Calculated properties

Au4InTlK2I8 (P222, no. 16) by DFT-PBEsol (remark: doubtful: the cell and its end members may not have kept one structure) -> energy of mixing from KTlAu2I4 and KInAu2I4 in the I222 structure 0.085 meV/atom